DFT results

SrBi₂ZrO₆ (R3)
functional: r²SCAN
remark: elastically unstable
stiffness coefficient c11: 105 GPa
stiffness coefficient c12: 97.1 GPa
stiffness coefficient c13: 27.5 GPa
stiffness coefficient c33: 74.8 GPa
stiffness coefficient c44: 20.9 GPa
stiffness coefficient c14: 3.8 GPa

Cs₂Ru(NO)(C₂O₄)Cl₃ (P-1)
functional: r²SCAN
stiffness coefficient c45: 0.8 GPa
stiffness coefficient c46: 0.8 GPa
stiffness coefficient c56: 1.2 GPa

CuMnScSe3 (P21/m)
functional: r²SCAN
remark: elastically unstable
stiffness coefficient c44: 11.0 GPa
stiffness coefficient c55: 30.9 GPa
stiffness coefficient c66: -0.7 GPa
stiffness coefficient c15: -0.8 GPa
stiffness coefficient c25: -0.2 GPa
stiffness coefficient c35: -1.4 GPa

FeVO₄·H₂O (P-1)
functional: r²SCAN+U
stiffness coefficient c45: 1.6 GPa
stiffness coefficient c46: -2.2 GPa
stiffness coefficient c56: -0.5 GPa

Ba₆Bi₂PN (P2₁/c)
functional: r²SCAN+rVV10
stiffness coefficient c11: 45.8 GPa
stiffness coefficient c12: 27.8 GPa
stiffness coefficient c13: 25.9 GPa
stiffness coefficient c22: 47.5 GPa
stiffness coefficient c23: 20.2 GPa
stiffness coefficient c33: 59.6 GPa

RhPt₃Bi₄ (P2/m)
functional: r²SCAN
stiffness coefficient c46: 0.6 GPa

La₂YScBi₄ (P2/m)
functional: r²SCAN+rVV10
stiffness coefficient c46: 18.0 GPa

IrPd₃Zn₄ (P4/mmm)
functional: r²SCAN
stiffness coefficient c11: 200 GPa
stiffness coefficient c12: 182 GPa
stiffness coefficient c13: 143 GPa
stiffness coefficient c33: 245 GPa
stiffness coefficient c44: 90.6 GPa
stiffness coefficient c66: 104 GPa

Tl₂Cr₂O₇ (P-1)
functional: r²SCAN
stiffness coefficient c24: -1.0 GPa
stiffness coefficient c25: 3.1 GPa
stiffness coefficient c26: 4.1 GPa
stiffness coefficient c34: -1.5 GPa
stiffness coefficient c35: 3.5 GPa
stiffness coefficient c36: 5.4 GPa

Mg₅Ag₄Ga (P4/mmm)
functional: r²SCAN
stiffness coefficient c11: 77.4 GPa
stiffness coefficient c12: 64.2 GPa
stiffness coefficient c13: 59.6 GPa
stiffness coefficient c33: 80.4 GPa
stiffness coefficient c44: 53.6 GPa
stiffness coefficient c66: 48.4 GPa

D024 TiPt₃ (P6₃/mmc)
functional: r²SCAN
stiffness coefficient c11: 428 GPa
stiffness coefficient c12: 181 GPa
stiffness coefficient c13: 167 GPa
stiffness coefficient c33: 441 GPa
stiffness coefficient c44: 94.9 GPa

Ti₄Ta₂Nb₂W (P-1)
functional: r²SCAN
stiffness coefficient c45: 8.5 GPa
stiffness coefficient c46: 2.2 GPa
stiffness coefficient c56: 10.4 GPa